Simulation summary

GGA-PBEsol gives tetragonal sodium gold chloride (NaAu₂Cl₃) [I4/mmm] an elastic constant C13 of 33.18 GPa, an elastic constant C33 of 156.7 GPa, an elastic constant C44 of 3.49 GPa and a Poisson's ratio (Hill average) of 0.373.
GGA-PBEsol predicts that Ag2ZnBr4 [I-4] has an electron effective mass of 0.25 m_e.
GGA-PBEsol predicts that cubic strontium aluminum iron oxide (Sr₆AlFeO₂) [Fm-3m] (remark: without LO-TO splitting) has a highest zone-center phonon of 301 cm-1.
GGA-PBEsol predicts that cubic MgYInCu intermetallic [F-43m] (on the lattice of MgYAgCu) has a density of states within about 0.2 eV of the Fermi level of 0.337 states/eV per atom, a mean Fermi velocity of 7.580 10⁵ m/s, a Drude plasma energy (mean over directions) of 5.320 eV and a resistivity times mean free path, ρλ (mean over directions) of 13.97 10⁻¹⁶ Ω m².
vdW-DF2 gives cubic platinum aluminum gallium germanide (Pt₄AlGa₃Ge₄) [P-43m] (+2% uniaxial strain along [001]) a density of states within about 0.4 eV of the Fermi level of 0.399 states/eV per atom, an energy relative to the unstrained cell of 1.108 meV/atom and a uniaxial stress, positive in tension of 0.868 GPa.
AM05 predicts that rhombohedral gallium aluminum oxide (GaAlO₂) [R-3m] (+2.4% uniaxial strain along [1-100]) has a volume of 10.6 Å³/atom.
GGA-PBEsol predicts that monoclinic cadmium tin sulfide (CdSnS₂) [C2/m] (+2.4% biaxial strain in the (001) plane) has a volume of 22.2 Å³/atom.
B1WC gives rhombohedral nickel platinum fluoride (NiPtF₆) [R-3] a largest spin moment on one atom of 1.758 μB.
PET-MAD-S 1.6 (machine-learned potential) gives rhombohedral sodium barium phosphide (Na₄BaP₂) [R-3m] an elastic constant C44 of 17.19 GPa, a Poisson's ratio (Hill average) of 0.227, a longitudinal speed of sound in a polycrystal of 4.631 km/s, a transverse speed of sound in a polycrystal of 2.753 km/s and an elastic Debye temperature of 309.4 K.
r²SCAN predicts that tetragonal VNb₂Rh₃ intermetallic [P4/mmm] (on the lattice of TaNb2Rh3) has a density of states within about 0.2 eV of the Fermi level of 0.964 states/eV per atom.
r²SCAN predicts that orthorhombic B2 C1 Ta2 W1 [Amm2] has a formation energy of 0.04 eV/atom.
TM gives tetragonal lanthanum lutetium tin nitride (La₂LuSnN) [P4/mmm] (remark: doubtful: the cell isn't fully relaxed) a volume of 24.4 Å³/atom.
HSE gives tetragonal hafnium tantalum tungsten oxide (HfTa₂WO₁₀) [P4mm] (+1.8% shear strain between [110] and [001]) a calculated smallest direct gap of 3.287 eV, an energy relative to the unstrained cell of 0.333 meV/atom and a shear stress of 0.414 GPa.
GGA-PBEsol gives orthorhombic HfVGa intermetallic [Imma] a volume of 16.0 Å³/atom.
r²SCAN gives cubic indium aluminum arsenide (In₇AlAs₈) [F-43m] a formation energy of -0.41 eV/atom.
r²SCAN predicts that Cs3Ag2Cl2Br3 [I4/mmm] has a lattice constant a of 5.162 Å, a lattice constant c of 28.09 Å, a density of 4.104 g/cm³, a mean distance to the nearest neighbour of 3.056 Å and a mean distance from Ag to its 5 nearest neighbours of 2.706 Å.